First-principles data

Ta5RhPt4 (P4/mmm, #123) was studied in r2SCAN+rVV10+SOC, where its density of states within about 0.2 eV of the Fermi level equals 0.603 states/eV per atom.

Within PBEsol, S substituting for O in SrSiO3 (Pm-3m) (1 in 24) is found to have a substitution energy of 5.65 eV.

Within HSE06+BSE, the (11-20) surface plane of CaCu2S2 (P-3m1, #164) (3.8-Å-thick slab) is found to have a binding energy of the lowest direct exciton of 1.018 eV and an energy of the lowest bright exciton of 1.365 eV.

Within LDA, CsRb2TcO4 (I-42m) (remark: doubtful: it includes the strain energy of another functional's geometry) is found to have an energy of mixing from Cs3TcO4 and Rb3TcO4 in the I-42m structure of -9.317 meV/atom.

Within HSE12s, the (001) surface plane of PoSe3 (Im-3m, #229) (17.6-Å-thick slab) (remark: doubtful: it includes the strain energy of another functional's geometry) is found to have a surface energy of 0.14 J/m2.

Within HSE06, the (110) surface plane of GaAlBi2 (I-42d, #122) (6.7-Å-thick slab) is found to have an ionization energy of 4.52 eV.

Within HSE06, a neutral Mo-on-W antisite defect in a sheet of WMoSeTe3 (36-atom supercell, referenced to the pure elements) (remark: doubtful: it includes the strain energy of another functional's geometry) is found to have a defect formation energy of -0.55 eV.

Within HSE12, Ba2YHfO6 (Fm-3m) (remark: doubtful: a missing or small moment may come from starting with too little spin, or none) is found to have a density of states within about 0.4 eV of the Fermi level of 0.532 states/eV per atom.

Within PBEsol, the (110) surface plane of Al2CO (I-42d, #122) (7.8-Å-thick slab) is found to have an ionization energy of 4.96 eV.

LaCuCoP2 (I-4m2, #119) was studied in PBEsol, where its bulk modulus equals 78 GPa.

MoSi3C4 (Cm, #8) was studied in LDA (remark: doubtful: it includes the strain energy of another functional's geometry), where its energy of formation equals 0.15 eV/atom.

The (110) surface plane of Zr4NS (I41md, #109) (8.4-Å-thick slab) was studied in MACE-MPA-0 (machine-learned potential), where its surface energy equals 1.54 J/m2.

Within WC, Si substituting for Ru in RuB2 (Pmmn) (25% Si) is found to have a density of states within about 0.4 eV of the Fermi level of 0.336 states/eV per atom.

Within r2SCAN, Pb3SnS4 (C2/m) is found to have a lattice constant a of 13.92 Å, a lattice constant b of 4.197 Å, a lattice constant c of 7.273 Å, a density of 6.896 g/cm³, a mean distance to the nearest neighbour of 2.941 Å and a β of the conventional cell of 100.0 °.

The (110) surface plane of AuGeP2 (I-42d, #122) (7.8-Å-thick slab) was studied in optB88-vdW (remark: doubtful: it includes the strain energy of another functional's geometry), where its surface energy equals 0.68 J/m2.

Within PBEsol, an Au dopant on a Pt site (4-fold site) in Ca2Pt3PdAl4 (P-4m2, #115) (1 of 12 replaced) is found to have a density of states within about 0.4 eV of the Fermi level of 0.504 states/eV per atom.